compound, space group, case, theory, remark, result
ZrAg2, I4/mmm, on the lattice of YAg2, HSE06, -, lowest ω_opt(Γ) (< 0 if imaginary) 92.86 cm-1
Ti3Mo2Al, P4/mmm, -, EAM (force field), doubtful: it relaxed to a cell whose proportions differ from the given one's by over 8%, lowest ω_opt(Γ) (< 0 if imaginary) 107.8 cm-1
CuGdGe2Mn, I-4m2, "(100) biaxial strain, ε = -2.4%", r²SCAN, -, lowest ω_opt(Γ) (< 0 if imaginary) 91.51 cm-1
Se2SnTe2Zn2, P2, under an applied pressure of 4 GPa, PBEsol, -, lowest ω_opt(Γ) (< 0 if imaginary) 44.02 cm-1
Al4TeSeS2, R3m, -, rVV10, -, lowest ω_opt(Γ) (< 0 if imaginary) 21.76 cm-1
BeBi2Cs2K2, R-3m, -, r²SCAN, -, "lowest ω_opt(Γ) (< 0 if imaginary) 16.99 cm-1; orientation-averaged phonon thermal conductivity at room temperature 0.365 W m-1 K-1; κL perpendicular to c at room temperature 0.359 W m-1 K-1; κL along the c axis at room temperature 0.378 W m-1 K-1; κl,avg (300 K, no isotope scattering) 0.366 W m-1 K-1"
PtRu, P4/mmm, under +6.75% shear between [100] and [001], r²SCAN, -, lowest ω_opt(Γ) (< 0 if imaginary) 124.3 cm-1
CaCo2SiGe, I4mm, -, SevenNet-l3i5 (machine-learned potential), -, lowest ω_opt(Γ) (< 0 if imaginary) 156.4 cm-1
Co2GeIn2, P-3m1, -, PBEsol, -, lowest ω_opt(Γ) (< 0 if imaginary) 135.1 cm-1
AgHfMoTi, P4mm, -, r²SCAN, -, lowest ω_opt(Γ) (< 0 if imaginary) 92.49 cm-1
Ag2CdGeS4, I-42m, -2% uniaxial strain parallel to [100], PBEsol, -, lowest ω_opt(Γ) (< 0 if imaginary) 35.00 cm-1
Pb5Se4Te, R-3m, at 6 GPa, GFN1-xTB (tight binding), -, lowest ω_opt(Γ) (< 0 if imaginary) 32.35 cm-1
Ca2Al2Se5, P-3m1, -, rVV10, -, lowest ω_opt(Γ) (< 0 if imaginary) 37.18 cm-1
LiNaO4Te, I-4, +0.8% uniaxial strain parallel to [110], PET-OMAD-S (machine-learned potential), -, lowest ω_opt(Γ) (< 0 if imaginary) 143.8 cm-1
CsSnCl3, I4/mcm, on the lattice of CsSnBr3, PBEsol, -, lowest ω_opt(Γ) (< 0 if imaginary) -122.6 cm-1
Mg2O4Sn, Imma, -, PBEsol, -, lowest ω_opt(Γ) (< 0 if imaginary) 108.8 cm-1
Ti2N, R-3m, -, HSE06, -, lowest ω_opt(Γ) (< 0 if imaginary) 230.4 cm-1
Sr2PdCu, R3m, "-3% biaxial strain in the (11-20) plane, other dimensions held", r²SCAN, -, lowest ω_opt(Γ) (< 0 if imaginary) 74.95 cm-1
CdSiF6, R-3, -2% biaxial strain in the (10-10) plane, r²SCAN, -, lowest ω_opt(Γ) (< 0 if imaginary) 128.4 cm-1
Ba2CCl2N2, C2/m, -, PET-OMAD-S (machine-learned potential), -, "lowest ω_opt(Γ) (< 0 if imaginary) 62.69 cm-1; orientation-averaged phonon thermal conductivity at room temperature 2.855 W m-1 K-1; κl,avg (300 K, no isotope scattering) 2.868 W m-1 K-1"
Al2BaSe6Si, P1, -, r²SCAN, -, lowest ω_opt(Γ) (< 0 if imaginary) 46.77 cm-1
As2Hg, Fmmm, -, PET-OMat-S (machine-learned potential), -, lowest ω_opt(Γ) (< 0 if imaginary) -49.92 cm-1
Cs2BaCd2Se4, C2/m, +2.4% uniaxial strain along [100], PBEsol, -, lowest ω_opt(Γ) (< 0 if imaginary) 33.49 cm-1; average high-frequency dielectric constant 5.162; directionally averaged long-wavelength refractive index 2.272
AlKS4Zn2, I-42m, -, PET-MAD-S 1.6+D3(BJ) (machine-learned potential), -, lowest ω_opt(Γ) (< 0 if imaginary) 80.92 cm-1
AgTi, Pmma, -, EAM (force field), -, lowest ω_opt(Γ) (< 0 if imaginary) 65.45 cm-1
Mo4TaW3, Pmmm, -, PET-OMat-S (machine-learned potential), -, lowest ω_opt(Γ) (< 0 if imaginary) 98.55 cm-1
Ca2F6Hg, Immm, -, PBEsol, -, lowest ω_opt(Γ) (< 0 if imaginary) 94.16 cm-1; average high-frequency dielectric constant 2.728; directionally averaged long-wavelength refractive index 1.652
K2LaO4Y, P2/m, -, PBEsol, -, lowest ω_opt(Γ) (< 0 if imaginary) 86.71 cm-1; average high-frequency dielectric constant 3.704; directionally averaged long-wavelength refractive index 1.925
ZnLaScCd, I-4m2, on the lattice of MgLaScCd, PET-OMat-S (machine-learned potential), -, lowest ω_opt(Γ) (< 0 if imaginary) 66.95 cm-1
GeSc, Cmcm, -, r²SCAN, -, lowest ω_opt(Γ) (< 0 if imaginary) 115.4 cm-1
IrPSb, P21/c, "(001) biaxial strain, ε = +3%", r²SCAN, -, lowest ω_opt(Γ) (< 0 if imaginary) 98.09 cm-1
Ir3V, P63/mmc, -, PET-OMat-S (machine-learned potential), -, lowest ω_opt(Γ) (< 0 if imaginary) 75.21 cm-1